With r2SCAN, we obtain for B4 Ni1 Yb1 in Pbam a Drude plasma energy ħΩ_p of 2.01 eV, a r.m.s. Fermi speed of 2.12 ×10⁵ m/s, a resistivity–mean free path product (ρλ) of 28.9 ×10⁻¹⁶ Ω m², a lowest free-carrier plasma energy of 1.58 eV, a max. plasma freq. of 2.67 eV and a resistivity–mean free path product along the best axis of 17.2 ×10⁻¹⁶ Ω m².
With r2SCAN+rVV10, we obtain for C₁₂H₁₆ClN₅O₂S in P-1 a dNN(O–S) of 1.53 Å and a dNN(H–Cl) of 2.02 Å.
With r2SCAN+rVV10 shifted to the HSE06 gap, we obtain for C₇H₆ClNO₃S in P2₁/c a refractive index at 589 nm in a direction 53° from the a axis of 1.75, a refractive index along the b axis at 589 nm of 1.92 and a principal index of refraction at λ = 589 nm with vibration direction 26° from c of 2.04.
With r2SCAN+U, we obtain for Mn1 O4 V1 in Cmcm an average volume of manganese atoms by Bader partitioning of 7.9 Å^3, an average volume of vanadium atoms by Bader partitioning of 7.6 Å^3 and an average volume of oxygen atoms by Bader partitioning of 14.1 Å^3.